DFT-r2SCAN run on In-Zn-O in the amorphous phase (In:Zn at. ratio 1:2), In atom (bonded to 5 O; 3.28 Å from the defect) at an O vacancy (charge 0; the missing O was bonded to 5 Zn; nearest metals Zn at 1.7 Å, Zn at 1.8 Å, Zn at 2.0 Å, Zn at 2.1 Å and Zn at 2.5 Å) (remark: not checked against measurements; a learned potential made the glass; it may ionize in a larger cell; with the core hole its sign may differ) finished: In 1s binding energy shift without final-state effects, relative to the In average in the defect-free film = 0.02 eV, change in the atom's initial-state In 1s binding energy on introducing the defect = 0.00 eV
DFT-r2SCAN run on amorphous In-Zn oxide (In:Zn = 5:1), In atom (bonded to 6 O; 3.57 Å from the defect) at interstitial H (charge -1; as H on metal; nearest metals Zn at 1.7 Å, In at 1.9 Å, In at 2.3 Å, In at 3.1 Å and In at 3.4 Å) (remark: not checked against measurements; a learned potential made the glass; usually not the lowest form at this charge; without the cell's charged background, about 0.2 eV higher per unit of positive charge; with the core hole its sign may differ) finished: In 1s binding energy shift without final-state effects, relative to the In average in the defect-free film = -0.29 eV, change in the atom's initial-state In 1s binding energy on introducing the defect = 0.07 eV
DFT-r2SCAN run on amorphous indium gallium zinc oxide with an atomic ratio of In:Ga:Zn = 10:1:1, In atom (bonded to 6 O; 3.80 Å from the defect) at an O vacancy holding one H (charge +1; as H on metal; the missing O was bonded to 4 In; nearest metals In at 2.1 Å, In at 2.1 Å, In at 2.5 Å, In at 2.9 Å and Zn at 3.7 Å) (remark: not checked against measurements; a learned potential made the glass; without the cell's charged background, about 0.2 eV higher per unit of positive charge; with the core hole its sign may differ) finished: In 1s binding energy shift without final-state effects, relative to the In average in the defect-free film = -0.06 eV, change in the atom's initial-state In 1s binding energy on introducing the defect = 0.07 eV
DFT-r2SCAN run on amorphous In2O3 (a-In2O3), In atom (bonded to 6 O; 3.17 Å from the defect) at interstitial H (charge -1; as a hydroxyl; nearest metals In at 2.6 Å, In at 2.7 Å, In at 2.9 Å, In at 3.2 Å and In at 3.2 Å) (remark: not checked against measurements; a learned potential made the glass; metals trap two of the electrons, and in HSE06 such forms are almost never as stable as charge +1; includes a lasting rearrangement of the glass; without the cell's charged background, about 0.2 eV higher per unit of positive charge; with the core hole its sign may differ) finished: In 1s binding energy shift without final-state effects, relative to the In average in the defect-free film = -0.28 eV, change in the atom's initial-state In 1s binding energy on introducing the defect = 0.21 eV
DFT-r2SCAN run on amorphous In-Ga-Zn oxide (In:Ga:Zn = 5:1:6), In atom (bonded to 6 O; 3.28 Å from the defect) at an O vacancy with one H 2.7 Å away (charge -1; as H on metal; the missing O was bonded to 1 In, 1 Ga and 1 Zn; the metals nearest to the vacant site are Ga at 1.6 Å, Zn at 1.7 Å, In at 2.3 Å, Zn at 3.2 Å and Zn at 3.7 Å) (remark: not checked against measurements; a learned potential made the glass; it may ionize in a larger cell; metals trap two of the electrons, and in HSE06 such forms are almost never as stable as charge +1; without the cell's charged background, about 0.2 eV higher per unit of positive charge; with the core hole its sign may differ) finished: In 1s binding energy shift without final-state effects, relative to the In average in the defect-free film = -0.04 eV, change in the atom's initial-state In 1s binding energy on introducing the defect = 0.02 eV